First-principles data

With DFT-r2SCAN, we obtain for La$_2$Zn$_2$SbAsO$_2$ (P4mm, No. 99) (at 600 kelvin) a lattice thermal conductivity (k$_L$) of 2.2 W/(m K), a monoisotopic lattice thermal conductivity of 2.2 W/(m K), a lattice contribution to the thermal conductivity with 100 nm grains of 1.7 W/(m K), a phonon thermal diffusivity of 1.1 mm²/s, a C$_V$ per unit volume of 2.00 MJ/(m³ K) and a heat-capacity-weighted anharmonic phonon linewidth as a percentage of frequency of 5.5.